With r2SCAN, we obtain for Zn in the symmetric tilt Σ3(112)/[1-10] GB of fcc Cu (most stable site, one solute atom per 0.63 nm²) a minimum Zn-Cu distance from the solute of 2.53 Å, a net Bader charge of the Zn solute of 0.26 e and a Zn solute Voronoi volume of 12.3 Å³.